Simulation summary

At the GGA-PBEsol level, the barium titanate(0 0 1) surface (space group No. 15) (8.9 Å film) shows a valence band maximum below the vacuum level of 5.63 eV.
At the HSE level, the CsTlTe(11-20) surface (space group No. 156) (12.4 Å film) shows a valence band maximum below the vacuum level of 3.93 eV.
According to DFT-LDA, a sheet of ordered GaSe0.5S0.5 (space group No. 6) (2 layers) has a valence band maximum below the vacuum level of 5.70 eV.
According to MS2, the (101) surface of InTe (space group I4/mcm) (5.4 Å film) has a valence band maximum below the vacuum level of 4.72 eV.
At the TASK level, the rubidium uranate(1 0 0) surface (space group No. 139) (6.5 Å film) shows a valence band maximum below the vacuum level of 2.54 eV.
According to GGA-PBEsol, the Cd3Se2Te(1 0 0) surface (space group No. 44) (13.2 Å film) has a valence band maximum below the vacuum level of 5.53 eV.
According to HSE06@PBE, the wurtzite aluminum phosphide(11-20) surface (7.7 Å film) has a valence band maximum below the vacuum level of 6.31 eV.
At the r²SCAN level, the CaLa2ZrO6(10-10) surface (space group No. 148) (3.4 Å film) shows a valence band maximum below the vacuum level of 4.65 eV.
At the r²SCAN level, the ordered Hf0.5Zr0.5O2(1 1 0) surface (space group No. 141) (3.6 Å film) shows a valence band maximum below the vacuum level of 6.12 eV.
According to r²SCAN, the Rb2CuTaSe4(0 1 0) surface (space group No. 70) (10.4 Å film) has a valence band maximum below the vacuum level of 4.54 eV.
At the r²SCAN level, the ordered Ba0.5Sr0.5Te(1 1 0) surface (space group No. 123) (10.2 Å film) shows a valence band maximum below the vacuum level of 4.51 eV.
At the HISS+SOC level, the (010) surface of AuSnInSe3 (space group Cmcm) (13.9 Å film) shows a valence band maximum below the vacuum level of 5.51 eV.
According to r²SCAN, the (101) surface of Ca3W2N6 (space group I4/mmm) (7.6 Å film) has a valence band maximum below the vacuum level of 4.40 eV.
According to HISS, the point defect Sn(Zr) (next to 3 S and 3 Se) in a sheet of Zr2TiS3Se3 (1 in 6) has a valence band maximum below the vacuum level of 6.70 eV.
According to HSE12s+SOC, the ordered CdSe0.5Te0.5(1 1 0) surface (space group No. 26) (11.5 Å film) has a valence band maximum below the vacuum level of 5.90 eV.
At the HSE03 level, a sheet of ordered Zr0.75Ti0.25SSe (remark: doubtful) shows a valence band maximum below the vacuum level of 5.94 eV.